Crystal	System	Method	Remark	Result
aqueous cleavage of the In-N bond of In(OH)F(H2O)-NHIn(OH)2(H2O) (a cluster model of InN) by H2O2 (keeping its O-O bond)	3 further explicit waters, etchant at 1 mol/L, a path on which the metal first binds the new group	PBE0-D3(BJ)/SMD//B3LYP-D4	this method missed its lab check; includes the metal's uptake of water; the metal may hold too few waters; forms with a further bridge, which can be much lower, were left out	reactant-complex free energy at 25 °C, referenced to the free reactants -25.5 kJ mol⁻¹; G_rel of the 1st TS (forming In–O bond, 25 °C, zero at separated reactants) -13.8 kJ mol⁻¹; relative Gibbs energy ΔG of the intermediate (bond uncleaved, incoming non-water group bound to the metal, 25 °C, separated reactants as zero) -28.8 kJ mol⁻¹; relative Gibbs energy of TS2 (In-N cleavage and H transfer, 25 °C, separated reactants = 0) 32.7 kJ mol⁻¹; product-complex free energy at 25 °C, referenced to the free reactants -22.1 kJ mol⁻¹
reaction of OH⁻ with Si(CH2OH)(OH)2-OSiH3 in water that breaks the Si-O bond (cluster model of a low-k film or silane monolayer)	3 further explicit waters, etchant at 1 mol/L, associative path	ωB97M-V/SMD//B3LYP-D4	this method missed its lab check	reactant-complex free energy at 25 °C, referenced to the free reactants -17.7 kJ mol⁻¹; free energy of TS1 (Si–O formation with H transfer) relative to the isolated reactants at 25 °C 29.9 kJ mol⁻¹; ΔGIM relative to the sum of the isolated reactants (adduct intermediate, T = 25 °C) -2.0 kJ mol⁻¹; free energy of the second transition state (Si–O bond breaking) relative to the isolated reactants at 25 °C 21.0 kJ mol⁻¹; product-complex free energy at 25 °C, referenced to the free reactants -10.5 kJ mol⁻¹
H3PO4-mediated Si–O bond scission in the SiO2 model cluster Si(OSiH3)(OH)2-OSiH3 in water	4 further explicit waters, etchant at 1 mol/L, associative path	ωB97M-V/C-PCM//B3LYP-D4	this method missed its lab check	reactant-complex free energy at 25 °C, referenced to the free reactants 17.5 kJ mol⁻¹; G_rel of the 1st TS (forming Si–O bond, 25 °C, zero at separated reactants) 55.3 kJ mol⁻¹; Gibbs free energy of the first intermediate (adduct) relative to the separated reactants at 25 °C 47.9 kJ mol⁻¹; Gibbs free energy of the second intermediate (adduct) relative to the separated reactants at 25 °C 71.8 kJ mol⁻¹; product-complex free energy at 25 °C, referenced to the free reactants 32.5 kJ mol⁻¹
wet-etch scission of the Si-Si bond of the phosphorus-doped silicon model cluster Si(OH)3-SiH2PH2 by OH⁻	3 further explicit waters, etchant at 1 mol/L, associative path	ωB97M-V/SMD//B3LYP-D4	this method missed its lab check	reactant-complex free energy at 25 °C, referenced to the free reactants -17.3 kJ mol⁻¹; free energy of TS1 (Si–O formation with H transfer) relative to the isolated reactants at 25 °C 34.9 kJ mol⁻¹; Gibbs free energy of the first intermediate (adduct) relative to the separated reactants at 25 °C 12.0 kJ mol⁻¹; Gibbs energy of the 2nd intermediate with respect to the infinitely separated reactants at 25 °C (bond ruptured, new group attached to the centre) -27.8 kJ mol⁻¹; relative Gibbs energy of the third transition state (hydrogen transfer, 25 °C, separated reactants = 0) -16.3 kJ mol⁻¹; product-complex free energy at 25 °C, referenced to the free reactants -119.7 kJ mol⁻¹
reaction of H3PO4 with the zirconium silicate model compound Zr(OSiH3)2(OH)-OSiH3 to break the Zr–O bond under aqueous conditions	3 further explicit waters, etchant at 1 mol/L, a path on which the metal first binds the new group	LC-ωPBE-D3(BJ)/SMD//B3LYP-D4	this method missed its lab check; includes the metal's uptake of water; the metal may hold too few waters; forms with a further bridge, which can be much lower, were left out	reactant-complex free energy at 25 °C, referenced to the free reactants -48.7 kJ mol⁻¹; G_rel of the 1st TS (forming Zr–O bond, 25 °C, zero at separated reactants) -12.7 kJ mol⁻¹; free-energy difference at 25 °C (first intermediate, with the bond intact and a non-water entering group attached to the metal, minus separated reactants) -72.5 kJ mol⁻¹; ΔG(IM2) relative to isolated reactants (bond unbroken, new metal-bound group other than H₂O, T = 25 °C) -47.3 kJ mol⁻¹; relative Gibbs energy of TS3 (Zr-O scission, 25 °C, separated reactants = 0) -18.8 kJ mol⁻¹; product-complex free energy at 25 °C, referenced to the free reactants -43.4 kJ mol⁻¹
the aqueous cleavage of the Si-N bond of Si(NHSiH3)(NH2)2-NH2 (a cluster model of silicon nitride) by F⁻ with NH4⁺	3 further explicit waters, etchant at 1 mol/L, its parts already together, associative path	LC-ωPBE-D3(BJ)/SMD//B3LYP-D4	this method missed its lab check	reactant-complex free energy at 25 °C, referenced to the free reactants 28.3 kJ mol⁻¹; G_rel of the 1st TS (forming Si–F bond, 25 °C, zero at separated reactants) 41.3 kJ mol⁻¹; ΔGIM relative to the sum of the isolated reactants (adduct intermediate, T = 25 °C) -17.1 kJ mol⁻¹; free energy of the second transition state (Si–N bond breaking) relative to the isolated reactants at 25 °C 9.6 kJ mol⁻¹; product-complex free energy at 25 °C, referenced to the free reactants -53.0 kJ mol⁻¹
H3PO4-mediated Zr–O bond scission in the ZrO2 model cluster Zr(OH)3-OZr(OH)3 in water	1 further explicit water, etchant at 1 mol/L, a path on which the metal first binds the new group	ωB97M-V/C-PCM//B3LYP-D4	this method missed its lab check; includes the metal's uptake of water; the metal may hold too few waters; forms with a further bridge, which can be much lower, were left out	reactant-complex free energy at 25 °C, referenced to the free reactants -23.7 kJ mol⁻¹; free-energy difference at 25 °C (first intermediate, with the bond intact and a non-water entering group attached to the metal, minus separated reactants) -96.9 kJ mol⁻¹; Gibbs energy ΔG of transition state 2 (transfer of hydrogen) relative to the infinitely separated reactants at 25 °C -63.2 kJ mol⁻¹; ΔG(IM2) relative to isolated reactants (bond unbroken, new metal-bound group other than H₂O, T = 25 °C) -93.7 kJ mol⁻¹; free energy of the Zr–O bond-forming transition state TS3 relative to the isolated reactants at 25 °C -60.3 kJ mol⁻¹; G(INT3) − G(separated reactants) at 25 °C with the bond intact and a new non-water group bound to the metal -127.4 kJ mol⁻¹
the aqueous oxidation of the In-As bond of In(OH)2(H2O)-AsH2 (a cluster model of InAs) by H2O2	4 further explicit waters, etchant at 1 mol/L, multistep oxidation	ωB97M-V/C-PCM//B3LYP-D4	this method missed its lab check; includes the metal's uptake of water; the metal may hold too few waters	reactant-complex free energy at 25 °C, referenced to the free reactants -38.2 kJ mol⁻¹; relative Gibbs free energy of INT1 vs. separated reactants (bond intact, oxidant split, no new non-water group on the metal, 25 °C) -233.2 kJ mol⁻¹; free energy at 25 °C of the second activated complex (2 hydrogen transfers) relative to the sum of the individual reactant free energies -216.5 kJ mol⁻¹; relative Gibbs free energy of intermediate 2 vs. separated reactants, target bond still intact, no new ligand other than water on the metal after oxidant cleavage, at 25 °C -264.7 kJ mol⁻¹; product-complex free energy at 25 °C, referenced to the free reactants -290.7 kJ mol⁻¹
H3PO4-mediated Ga–P bond scission in the GaP model cluster Ga(OH)2(H2O)-PH2 in water	4 further explicit waters, etchant at 1 mol/L, a path on which the metal first binds the new group	PBE0-D3(BJ)/SMD//B3LYP-D4	this method missed its lab check; includes the metal's uptake of water; the metal may hold too few waters	reactant-complex free energy at 25 °C, referenced to the free reactants -34.8 kJ mol⁻¹; G_rel of the 1st TS (forming Ga–O bond, 25 °C, zero at separated reactants) -3.0 kJ mol⁻¹; free-energy difference at 25 °C (first intermediate, with the bond intact and a non-water entering group attached to the metal, minus separated reactants) -45.8 kJ mol⁻¹; Gibbs energy ΔG of transition state 2 (transfer of hydrogen) relative to the infinitely separated reactants at 25 °C 16.4 kJ mol⁻¹; ΔG(IM2) relative to isolated reactants (bond unbroken, new metal-bound group other than H₂O, T = 25 °C) -6.7 kJ mol⁻¹; product-complex free energy at 25 °C, referenced to the free reactants -32.7 kJ mol⁻¹
HF-mediated Si–O bond scission in the SiGe model cluster SiH2(GeH3)-OH in water	3 further explicit waters, etchant at 1 mol/L, associative path	ωB97M-V/SMD//B3LYP-D4	this method missed its lab check	reactant-complex free energy at 25 °C, referenced to the free reactants 22.7 kJ mol⁻¹; Gibbs free energy of the first intermediate (adduct) relative to the separated reactants at 25 °C 58.0 kJ mol⁻¹; Gibbs free energy of the second intermediate (adduct) relative to the separated reactants at 25 °C 6.8 kJ mol⁻¹; product-complex free energy at 25 °C, referenced to the free reactants 8.6 kJ mol⁻¹
H3PO4-mediated Si–N bond scission in the SiBN model cluster SiF3-NHBH2 in water	3 further explicit waters, etchant at 1 mol/L, associative path	PBE0-D3(BJ)/SMD//B3LYP-D4	this method missed its lab check	reactant-complex free energy at 25 °C, referenced to the free reactants 26.7 kJ mol⁻¹; G_rel of the 1st TS (forming Si–O bond, 25 °C, zero at separated reactants) 31.9 kJ mol⁻¹; Gibbs free energy of the first intermediate (adduct) relative to the separated reactants at 25 °C 9.8 kJ mol⁻¹; Gibbs energy ΔG of transition state 2 (transfer of hydrogen) relative to the infinitely separated reactants at 25 °C 56.3 kJ mol⁻¹; Gibbs free energy of the second intermediate (adduct) relative to the separated reactants at 25 °C 31.7 kJ mol⁻¹; product-complex free energy at 25 °C, referenced to the free reactants -22.3 kJ mol⁻¹
Si-H bond of Si(SiH3)(OH)2-H, a model cluster for silicon, oxidized by aqueous H2O2 in the presence of HF	3 further explicit waters, etchant at 1 mol/L, its parts already together, multistep oxidation	LC-ωPBE-D3(BJ)/SMD//B3LYP-D4	this method missed its lab check	reactant-complex free energy at 25 °C, referenced to the free reactants 15.0 kJ mol⁻¹; ΔG(separated reactants → TS1) for Si-O formation with 2 H transfers at 25 °C 67.2 kJ mol⁻¹; ΔGIM relative to the sum of the isolated reactants (adduct intermediate, T = 25 °C) 65.0 kJ mol⁻¹; free-energy barrier height of TS2 vs. free reactants (H–O made, Si–H and O–O broken, 2 H transferred), 25 °C 131.5 kJ mol⁻¹; product-complex free energy at 25 °C, referenced to the free reactants -458.9 kJ mol⁻¹
breaking of the Si–N bond in the SiCN model compound Si(CH3)2(NH2)-NHSiH3 by the HO2⁻ ion (its O–O bond remaining unbroken) under aqueous conditions	3 further explicit waters, etchant at 1 mol/L, associative path	PBE0-D3(BJ)/SMD//B3LYP-D4	this method missed its lab check	reactant-complex free energy at 25 °C, referenced to the free reactants 8.2 kJ mol⁻¹; G_rel of the 1st TS (forming Si–O bond, 25 °C, zero at separated reactants) 66.3 kJ mol⁻¹; ΔGIM relative to the sum of the isolated reactants (adduct intermediate, T = 25 °C) 54.7 kJ mol⁻¹; relative Gibbs energy of TS2 (Si-N cleavage and H transfer, 25 °C, separated reactants = 0) 76.0 kJ mol⁻¹; product-complex free energy at 25 °C, referenced to the free reactants -0.5 kJ mol⁻¹
scission of the Hf–O linkage in Hf(OH)3–OY(OH)2(H2O) (cluster representing doped or mixed HfO2) by HF in the presence of H3O⁺ in water	3 further explicit waters, etchant at 1 mol/L, its parts already together, a path on which the metal first binds the new group	r2SCAN-D4/SMD//B3LYP-D4	this method missed its lab check; includes the metal's uptake of water; the metal may hold too few waters; forms with a further bridge, which can be much lower, were left out	reactant-complex free energy at 25 °C, referenced to the free reactants -198.1 kJ mol⁻¹; product-complex free energy at 25 °C, referenced to the free reactants -198.4 kJ mol⁻¹
aqueous cleavage of the Si-Sb bond of Si(OH)3-SbH2 (a cluster model of antimony-doped silicon) by F⁻	3 further explicit waters, etchant at 1 mol/L, associative path	ωB97M-V/SMD//B3LYP-D4	this method missed its lab check	reactant-complex free energy at 25 °C, referenced to the free reactants 18.2 kJ mol⁻¹; G_rel of the 1st TS (forming Si–F bond, 25 °C, zero at separated reactants) 36.8 kJ mol⁻¹; Gibbs free energy of the first intermediate (adduct) relative to the separated reactants at 25 °C 14.8 kJ mol⁻¹; Gibbs energy of the 2nd intermediate with respect to the infinitely separated reactants at 25 °C (bond ruptured, new group attached to the centre) -20.6 kJ mol⁻¹; relative Gibbs energy of the third transition state (hydrogen transfer, 25 °C, separated reactants = 0) 9.5 kJ mol⁻¹; product-complex free energy at 25 °C, referenced to the free reactants -60.1 kJ mol⁻¹
oxidation of the Ge–Si bond in the SiGe cluster model GeH(SiH3)2-SiH3 by ClO⁻ in water	3 further explicit waters, etchant at 1 mol/L, multistep oxidation	LC-ωPBE-D3(BJ)/SMD//B3LYP-D4	this method missed its lab check	reactant-complex free energy at 25 °C, referenced to the free reactants 41.4 kJ mol⁻¹; G_rel of the 1st TS (forming Si–O bond, 25 °C, zero at separated reactants) 47.0 kJ mol⁻¹; ΔG (separated reactants → intermediate, bond uncleaved, T = 25 °C) 48.3 kJ mol⁻¹; Gibbs energy of the second transition state relative to the separated reactants (Ge-O forms, Ge-Si breaks and O-Cl breaks, 25 °C) 70.9 kJ/mol; product-complex free energy at 25 °C, referenced to the free reactants -362.7 kJ mol⁻¹
the aqueous cleavage of the Si-C bond of SiF3-CH2Si(OH)3 (a cluster model of SiC or SiCO) by F⁻	3 further explicit waters, etchant at 1 mol/L, associative path	LC-ωPBE-D3(BJ)/SMD//B3LYP-D4	this method missed its lab check	reactant-complex free energy at 25 °C, referenced to the free reactants 21.0 kJ mol⁻¹; free energy of TS1 (Si–O formation with H transfer) relative to the isolated reactants at 25 °C 39.3 kJ mol⁻¹; Gibbs free energy of the first intermediate (adduct) relative to the separated reactants at 25 °C 12.2 kJ mol⁻¹; Gibbs free energy change from the free reactants to the second transition state (formation of the Si–F bond and 3 hydrogen transfers) at 25 °C 64.4 kJ mol⁻¹; Gibbs free energy of the second intermediate (adduct) relative to the separated reactants at 25 °C 16.8 kJ mol⁻¹; free-energy level of the third transition state relative to the separated reactants, Si-C bond scission with H transfer, 25 °C 105.8 kJ mol⁻¹
cleavage of the Si–C bond in Si(OH)3-CH3, a molecular model of low-k organosilicate glass, by the HF2⁻ ion in water	4 further explicit waters, etchant at 1 mol/L, associative path	LC-ωPBE-D3(BJ)/SMD//B3LYP-D4	this method missed its lab check	reactant-complex free energy at 25 °C, referenced to the free reactants 13.5 kJ mol⁻¹; G_rel of the 1st TS (forming Si–F bond, 25 °C, zero at separated reactants) 70.0 kJ mol⁻¹; ΔGIM relative to the sum of the isolated reactants (adduct intermediate, T = 25 °C) 50.7 kJ mol⁻¹; G_rel(TS2) at 25 °C (Si–C bond rupture and H transfer, separated reactants = 0) 163.3 kJ mol⁻¹; product-complex free energy at 25 °C, referenced to the free reactants -86.1 kJ mol⁻¹
the aqueous oxidation of the Ge-Si bond of GeH2(OH)-SiH3 (a cluster model of SiGe) by H2O2 with HF	3 further explicit waters, etchant at 1 mol/L, its parts already together, multistep oxidation	r2SCAN-D4/SMD//B3LYP-D4	this method missed its lab check	reactant-complex free energy at 25 °C, referenced to the free reactants 9.6 kJ mol⁻¹; ΔG (separated reactants → intermediate, bond uncleaved, T = 25 °C) 25.6 kJ mol⁻¹; Gibbs energy of the second transition state relative to the separated reactants (Ge-O forms, Si-O forms, Ge-Si breaks, O-O breaks and 2 H transfers, 25 °C) 49.2 kJ/mol; product-complex free energy at 25 °C, referenced to the free reactants -434.0 kJ mol⁻¹
the aqueous cleavage of the Si-O bond of Si(OH)F2-OSiH3 (a cluster model of SiO2) by HF	no further explicit waters, etchant at 1 mol/L, associative path	DLPNO-CCSD(T)/CBS//B3LYP-D4 plus ωB97M-V/SMD solvation	this method missed its lab check	reactant-complex free energy at 25 °C, referenced to the free reactants 10.5 kJ mol⁻¹; free energy of TS1 (Si–F formation with H transfer) relative to the isolated reactants at 25 °C 107.5 kJ mol⁻¹; Gibbs free energy of the first intermediate (adduct) relative to the separated reactants at 25 °C 6.7 kJ mol⁻¹; Gibbs energy ΔG of transition state 2 (transfer of hydrogen) relative to the infinitely separated reactants at 25 °C 102.7 kJ mol⁻¹; Gibbs free energy of the second intermediate (adduct) relative to the separated reactants at 25 °C 23.8 kJ mol⁻¹; product-complex free energy at 25 °C, referenced to the free reactants 2.4 kJ mol⁻¹
H2O2-mediated Hf–O bond cleavage in Hf(OH)3–OZr(OH)3 in water, a cluster model of doped or mixed HfO2, with the O–O bond of H2O2 retained	3 further explicit waters, etchant at 1 mol/L, a path on which the metal first binds the new group	ωB97M-V/SMD//B3LYP-D4	this method missed its lab check; includes the metal's uptake of water; the metal may hold too few waters; forms with a further bridge, which can be much lower, were left out	reactant-complex free energy at 25 °C, referenced to the free reactants -75.6 kJ mol⁻¹; G_rel of the 1st TS (forming Hf–O bond, 25 °C, zero at separated reactants) -61.3 kJ mol⁻¹; free-energy difference at 25 °C (first intermediate, with the bond intact and a non-water entering group attached to the metal, minus separated reactants) -89.9 kJ mol⁻¹; ΔG(IM2) relative to isolated reactants (bond unbroken, new metal-bound group other than H₂O, T = 25 °C) -113.1 kJ mol⁻¹; G(INT3) − G(separated reactants) at 25 °C with the bond intact and a new non-water group bound to the metal -111.2 kJ mol⁻¹
HCl-mediated Sc–N bond scission in the ScN model cluster ScF2(H2O)-NHSc(OH)2(H2O) in water	3 further explicit waters, etchant at 1 mol/L, its parts already together, a path on which the metal first binds the new group	PBE0-D3(BJ)/SMD//B3LYP-D4	this method missed its lab check; includes the metal's uptake of water; the metal may hold too few waters; forms with a further bridge, which can be much lower, were left out	reactant-complex free energy at 25 °C, referenced to the free reactants -108.4 kJ mol⁻¹; G_rel of the 1st TS (forming Sc–Cl bond, 25 °C, zero at separated reactants) -83.4 kJ mol⁻¹; relative Gibbs energy ΔG of the intermediate (bond uncleaved, incoming non-water group bound to the metal, 25 °C, separated reactants as zero) -108.1 kJ mol⁻¹; relative Gibbs energy of TS2 (Sc-N cleavage and H transfer, 25 °C, separated reactants = 0) -58.3 kJ mol⁻¹; product-complex free energy at 25 °C, referenced to the free reactants -166.9 kJ mol⁻¹
breaking of the silicon-silicon bond in SiH(SiH3)2-SiH3 (a molecular model of silicon) by the F⁻ ion in water	2 further explicit waters, etchant at 1 mol/L, associative path	DLPNO-CCSD(T)/CBS//B3LYP-D4 plus ωB97M-V/SMD solvation	this method missed its lab check	reactant-complex free energy at 25 °C, referenced to the free reactants 30.8 kJ mol⁻¹; G_rel of the 1st TS (forming Si–F bond, 25 °C, zero at separated reactants) 57.5 kJ mol⁻¹; Gibbs free energy of the first intermediate (adduct) relative to the separated reactants at 25 °C 50.2 kJ mol⁻¹; Gibbs free energy of TS2 (Si–Si bond cleavage) relative to the separated reactants at 25 °C 106.4 kJ mol⁻¹; Gibbs energy of the 2nd intermediate with respect to the infinitely separated reactants at 25 °C (bond ruptured, new group attached to the centre) 90.9 kJ mol⁻¹; ΔG(25 °C) for separated reactants → TS3 (H transfer accompanying Si–O formation) 107.7 kJ mol⁻¹
aqueous Ge–Si oxidation reaction between H2O2 and the Ge(SiH3)(OH)F–SiH3 molecular cluster model of SiGe	3 further explicit waters, etchant at 1 mol/L, multistep oxidation	PBE0-D3(BJ)/SMD//B3LYP-D4	this method missed its lab check	reactant-complex free energy at 25 °C, referenced to the free reactants 14.9 kJ mol⁻¹; free energy at 25 °C of the 1st intermediate, before bond scission, taking the separated reactants as zero 61.4 kJ mol⁻¹; relative Gibbs free energy of intermediate 2 at 25 °C (bond broken and not replaced, separated reactants = 0) 33.1 kJ mol⁻¹; Gibbs energy of the third transition state relative to the separated reactants (Ge-O forms, O-O breaks and 3 H transfers, 25 °C) 67.8 kJ/mol; product-complex free energy at 25 °C, referenced to the free reactants -418.0 kJ mol⁻¹
cleavage of the Si–C bond in Si(OH)3-CH3, a molecular model of low-k organosilicate glass, by the OH⁻ ion in water	4 further explicit waters, etchant at 1 mol/L, associative path	ωB97M-V/SMD//B3LYP-D4	this method missed its lab check	reactant-complex free energy at 25 °C, referenced to the free reactants -9.8 kJ mol⁻¹; G_rel of the 1st TS (forming Si–O bond, 25 °C, zero at separated reactants) 49.2 kJ mol⁻¹; ΔGIM relative to the sum of the isolated reactants (adduct intermediate, T = 25 °C) 33.1 kJ mol⁻¹; G_rel(TS2) at 25 °C (Si–C bond rupture and H transfer, separated reactants = 0) 123.7 kJ mol⁻¹; product-complex free energy at 25 °C, referenced to the free reactants -101.5 kJ mol⁻¹
HF-mediated Si–Ge bond scission in the SiGe model cluster Si(GeH3)(OH)F-GeH3 in water	3 further explicit waters, etchant at 1 mol/L, associative path	LC-ωPBE-D3(BJ)/SMD//B3LYP-D4	this method missed its lab check	reactant-complex free energy at 25 °C, referenced to the free reactants 16.5 kJ mol⁻¹; ΔG(separated reactants → TS1) for Si-F formation with 2 H transfers at 25 °C 39.4 kJ mol⁻¹; Gibbs free energy of the first intermediate (adduct) relative to the separated reactants at 25 °C 28.5 kJ mol⁻¹; free energy of the second transition state (Si–Ge bond breaking) relative to the isolated reactants at 25 °C 79.7 kJ mol⁻¹; Gibbs energy of the 2nd intermediate with respect to the infinitely separated reactants at 25 °C (bond ruptured, new group attached to the centre) 61.3 kJ mol⁻¹; product-complex free energy at 25 °C, referenced to the free reactants -85.9 kJ mol⁻¹
Si–H oxidation in SiH(SiH3)(OH)–H (Si cluster model) by H2O2(aq)	3 further explicit waters, etchant at 1 mol/L, multistep oxidation	ωB97M-V/SMD//B3LYP-D4	this method missed its lab check	reactant-complex free energy at 25 °C, referenced to the free reactants 24.5 kJ mol⁻¹; ΔGIM relative to the sum of the isolated reactants (adduct intermediate, T = 25 °C) 75.3 kJ mol⁻¹; relative Gibbs energy of TS2 at 25 °C (forming H-O, breaking Si-H and O-O, transferring H, separated reactants = 0) 123.7 kJ mol⁻¹; product-complex free energy at 25 °C, referenced to the free reactants -425.5 kJ mol⁻¹
reaction of SiHF2-SiH3 with H2O2/HCl in water (Si-Si bond oxidation, silicon cluster model)	3 further explicit waters, etchant at 1 mol/L, its parts already together, multistep oxidation	DLPNO-CCSD(T)/CBS//B3LYP-D4 plus ωB97M-V/SMD solvation	this method missed its lab check	reactant-complex free energy at 25 °C, referenced to the free reactants 22.7 kJ mol⁻¹; ΔGIM relative to the sum of the isolated reactants (adduct intermediate, T = 25 °C) 55.5 kJ mol⁻¹; Gibbs energy of the second transition state relative to the separated reactants (2 Si-O bonds form, Si-Si breaks, O-O breaks and H transfer, 25 °C) 78.0 kJ/mol; product-complex free energy at 25 °C, referenced to the free reactants -549.0 kJ mol⁻¹
SiH(SiH3)2-SiH3 + HO2⁻ reaction in water (Si–Si bond oxidation, silicon cluster model)	2 further explicit waters, etchant at 1 mol/L, multistep oxidation	r2SCAN-D4/SMD//B3LYP-D4	this method missed its lab check	reactant-complex free energy at 25 °C, referenced to the free reactants 28.5 kJ mol⁻¹; G_rel of the 1st TS (forming Si–O bond, 25 °C, zero at separated reactants) 34.5 kJ mol⁻¹; ΔG (separated reactants → intermediate, bond uncleaved, T = 25 °C) 17.8 kJ mol⁻¹; Gibbs free energy change from the separate reactants to transition state 2 (Si–O bond formation, Si–Si and O–O bond rupture, H transfer) at 25 °C 18.6 kJ mol⁻¹; product-complex free energy at 25 °C, referenced to the free reactants -473.5 kJ mol⁻¹
aqueous In–Sb oxidation reaction between Br2 and the InCl2(H2O)–SbH2 molecular cluster model of InSb	3 further explicit waters, etchant at 1 mol/L, multistep oxidation	PBE0-D3(BJ)/SMD//B3LYP-D4	this method missed its lab check; includes the metal's uptake of water; the metal may hold too few waters	reactant-complex free energy at 25 °C, referenced to the free reactants 16.6 kJ mol⁻¹; Gibbs energy of the intermediate relative to the separated reactants (with the bond whole and no new group other than water on the metal after the oxidant has split, 25 °C) -170.9 kJ/mol; product-complex free energy at 25 °C, referenced to the free reactants -208.9 kJ mol⁻¹
the aqueous cleavage of the Mo-O bond of MoO2(OH)-OMoO2OH (a cluster model of MoO3) by F⁻	4 further explicit waters, etchant at 1 mol/L, a path on which the metal first binds the new group	r2SCAN-D4/SMD//B3LYP-D4	this method missed its lab check; includes the metal's uptake of water; the metal may hold too few waters; forms with a further bridge, which can be much lower, were left out	reactant-complex free energy at 25 °C, referenced to the free reactants -43.9 kJ mol⁻¹; free energy of TS1 (Mo–F formation with H transfer) relative to the isolated reactants at 25 °C -40.3 kJ mol⁻¹; relative Gibbs energy ΔG of the intermediate (bond uncleaved, incoming non-water group bound to the metal, 25 °C, separated reactants as zero) -65.0 kJ mol⁻¹; relative Gibbs energy of TS2 (Mo-O cleavage and H transfer, 25 °C, separated reactants = 0) -36.4 kJ mol⁻¹; product-complex free energy at 25 °C, referenced to the free reactants -46.8 kJ mol⁻¹
the aqueous cleavage of the Ge-N bond of GeF3-NH2 (a cluster model of the oxidised surface of a nitride of Ge) by H2O2 (keeping its O-O bond)	3 further explicit waters, etchant at 1 mol/L, associative path	PBE0-D3(BJ)/SMD//B3LYP-D4	this method missed its lab check	reactant-complex free energy at 25 °C, referenced to the free reactants 26.8 kJ mol⁻¹; Gibbs free energy of the first intermediate (adduct) relative to the separated reactants at 25 °C 4.4 kJ mol⁻¹; Gibbs energy ΔG of transition state 2 (transfer of hydrogen) relative to the infinitely separated reactants at 25 °C 4.3 kJ mol⁻¹; Gibbs free energy of the second intermediate (adduct) relative to the separated reactants at 25 °C -5.8 kJ mol⁻¹; ΔG(separated reactants → adduct IM3) at 25 °C -37.7 kJ mol⁻¹; Gibbs energy of the Ge–O bond-forming transition state TS4 referenced to infinitely separated reactants at 25 °C -26.1 kJ mol⁻¹